{"compound": "interstitial Ge near the interface of HfO2/SiO2 on Si0.75Ge0.25(001) strained to Si", "system": "1.4 Å into the amorphous SiO2 from interface 4, the lower (001) face of Si0.75Ge0.25 against SiO2, bonded to 3 O at charge +2, bonded to 1 H + 1 O + 2 Si at charge 0", "method": "r²SCAN", "remark": "one site in one model; shallow levels aren't counted; the defect moves or rebonds away from this site", "stable charge across the gap of Si0.75Ge0.25 [e]": 0.00}
{"compound": "monoclinic HfO2", "space_group": "P2_1/c, No. 14", "system": "H–Ca defect pair (H_i–Ca_Hf), energetically preferred configuration in each charge state", "method": "DD-r2SCAN", "remark": "not checked against measurements", "relaxation volume (charge -1, Fermi level at the valence band top) [Å³]": 9.3, "relaxation volume (charge -1, Fermi level at the conduction band bottom) [Å³]": 8.0, "slope of the formation energy with tensile biaxial strain in the (001) plane (charge -1, Fermi level at the valence band top) [meV/%]": -182, "slope of the formation energy with tensile strain under uniaxial stress along [100] (charge -1, Fermi level at the valence band top) [meV/%]": -122}
{"compound": "CN4Si2", "space_group": "Aea2, No. 41", "system": "Hf substitutional on Si (Hf_Si)", "method": "DD-RSH-CAM", "remark": "this charge state isn't settled", "distance from the Hf atom to its nearest neighbour, N (charge -3) [Å]": 1.98, "displacement of the Hf atom from the lattice site (charge -3) [Å]": 0.61}
{"compound": "bare α-quartz SiO2(0001), closed by siloxane bridges", "system": "band of the antisymmetric C-H stretch of CH3 bonded to N (the lower in wavenumber of 2 such; 2 modes per cell) at the reacting site after the step SiMe3(NMe2) → SiMe3* + NMe2*, A_cell = 1.4 nm²", "method": "GGA-PBEsol", "remark": "not checked against measurements; the product may have lower forms; rough, from few k-points", "infrared intensity (per cell, summed over both in-plane directions) [km/mol]": 100}
{"compound": "Ru", "space_group": "Fm-3m, No. 225", "system": "relaxed [100] tensile loading at a fixed hydrostatic pressure of 4 GPa, with the pressurized crystal as the stress and strain reference", "method": "r²SCAN", "remark": "past the first instability in r2SCAN", "strain enthalpy (at 22.5% tensile strain) [meV/atom]": 569.9, "strain enthalpy (at 25% tensile strain) [meV/atom]": 667.1, "strain enthalpy (at 27.5% tensile strain) [meV/atom]": 762.6, "strain enthalpy (at 30% tensile strain) [meV/atom]": 856.9, "strain enthalpy (at 32.5% tensile strain) [meV/atom]": 948.3}
{"compound": "amorphous In-Ga-Zn oxide (In:Ga:Zn = 2:1:3)", "system": "O atom (bonded to 1 In and 2 Zn; 2.97 Å from the defect) at an O vacancy holding one H (charge +1; as H on metal; the missing O was bonded to 1 Ga and 3 Zn; nearest metals Zn at 1.8 Å, Zn at 2.0 Å, Zn at 2.3 Å, Ga at 2.9 Å and Zn at 3.4 Å)", "method": "HSE06 on r2SCAN geometries", "remark": "such values missed their lab check; a learned potential made the glass", "quadrupole coupling C_Q of ¹⁷O [MHz]": 5.52}
{"compound": "AgCl(100) facet", "system": "reaction Ag* + pyridine(g) → Ag(py)* (py = pyridine) at a top Ag atom (originally bonded to 4 Cl), A = 1.81 nm² per surface cell", "method": "ωB97M-V//r2SCAN+rVV10", "remark": "not checked against measurements; the whole slab distorted, so it may not be the real surface", "reaction energy of the ligand's uptake [eV]": -0.87}
{"compound": "TiN(111) with a full NH adlayer extending the nitrogen sublattice", "system": "Xe atom (no bond to the surface) of reacted XeF2 (split into Xe (with no bond to the surface) and 2 × F (on Ti)), surface coverage 1.08 nm⁻²", "method": "r2SCAN on r2SCAN+rVV10 geometries", "remark": "an idealized termination; other products may be lower; the hole is probably overscreened in this small cell", "Bader charge of Xe (with the core hole, counting its charge) [e]": 0.77, "adsorbate's gain of Bader electrons with the core hole (which overstates the charge transfer)": 0.35}
{"compound": "a single Al adatom at a close-packed step of V(110)", "method": "GGA-PBEsol", "remark": "the same calculation in r2SCAN+rVV10 missed its lab check on metal adatoms", "adsorption energy at the step's foot, from the free atom (negative if bound) [eV]": -4.717}
{"compound": "HfO4Zr", "space_group": "Pc, No. 7", "system": "Si–Si defect pair (Si_Hf–Si_Hf), polar orthorhombic phase, Hf and Zr in alternate (001) planes, charge -1, spin 1/2, about C1 symmetry, nucleus: O with 1 Si at 1.67 Å and 2 Zr at 2.19 to 2.38 Å, 2.38 Å from the atom with the most spin", "method": "PBEsol on HSE06 geometries", "remark": "this charge is never the stable one", "isotropic ¹⁷O hyperfine coupling a [MHz]": -0.60, "axial ¹⁷O hyperfine coupling b (A∥ = a + 2b) [MHz]": -3.00, "quadrupole coupling eQVzz/h of ¹⁷O [MHz]": -3.34, "net spin on the atom (in its Voronoi cell) [electrons]": 0.041}
{"compound": "Re", "space_group": "P6_3/mmc, No. 194", "system": "Nb substituting for Re at the I2 intrinsic stacking fault on (0001)", "method": "r²SCAN", "remark": "this method missed its lab check", "change in the fault energy per 1% of sites (estimated for a dilute random solution) [mJ/m²]": -33.3}
{"compound": "amorphous In-Zn oxide (In:Zn = 1:3)", "system": "Zn atom (bonded to 4 O and 1 H; to 4 O without the defect; 1.74 Å from the defect) at an O vacancy with one H 2.2 Å away (charge -1; as H on metal; the missing O was bonded to 1 In and 3 Zn; the metals nearest to the vacant site are Zn at 1.6 Å, In at 1.9 Å, Zn at 2.1 Å, Zn at 2.2 Å and Zn at 3.2 Å)", "method": "r²SCAN", "remark": "such values missed their lab check; a learned potential made the glass; the structure isn't a minimum in HSE06; it may ionize in a larger cell; metals trap two of the electrons, and in HSE06 such forms are almost never as stable as charge +1", "quadrupole coupling C_Q of ⁶⁷Zn [MHz]": 16.5, "field-gradient asymmetry η": 0.38}
{"compound": "Ta(CH3O)2(NH2) adsorbed on N-terminated ε-TaN(10-11)", "method": "rev-vdW-DF2", "remark": "this method missed its lab check", "formation energy (against Ta(s), CH4(g), H2O(g), NH3(g) and H2(g)) [eV]": -2.67}
{"compound": "interstitial C near the interface of SiO2 on the polar faces of 4H-SiC", "system": "2.1 Å into the amorphous SiO2 from interface 1, the Si face, (0001), of 4H-SiC against SiO2, bonded to 1 O at charge +2, bonded to 1 H + 1 O + 1 Si at charge -1", "method": "HISS", "remark": "one site in one model; a metastable level in HSE06; its rebonding leaves an atom further out short of a bond; the defect moves or rebonds away from this site; its depth differs with its charge; the same calculation in HSE06 missed its lab check", "transition level above valence band of 4H-SiC (+2/+1) [eV]": 1.83}
{"compound": "a-Ga2O3", "system": "Ga atom (bonded to 5 O; 3.62 Å from the defect) at an O vacancy with one H 3.0 Å away (charge -1; as H on metal; the missing O was bonded to 3 Ga; the metals nearest to the vacant site are Ga at 1.0 Å, Ga at 1.8 Å, Ga at 2.5 Å, Ga at 3.0 Å and Ga at 3.2 Å)", "method": "HSE06 on r2SCAN geometries", "remark": "such values missed their lab check; a learned potential made the glass; metals trap two of the electrons; includes a lasting rearrangement of the glass; the sign means little, as η is near 1", "quadrupole coupling C_Q of ⁷¹Ga [MHz]": 13.0}
{"compound": "CSi", "space_group": "F-43m, No. 216", "system": "P_Si substitutional defect in the Si core of a pure-edge Lomer dislocation, Burgers vector 1/2⟨110⟩, line along ⟨110⟩, glide plane (001), core structure: 5/7 ring, one defect per 12.3 Å of line", "method": "r²SCAN", "remark": "this method missed its lab check in Si; the crystal between the cell's cores is strongly sheared", "binding energy to the dislocation (positive if they attract, Fermi level 0.34 eV above the valence band) [eV]": 0.84, "binding energy to the dislocation (positive if they attract, Fermi level 1.66 eV above the valence band) [eV]": 0.84}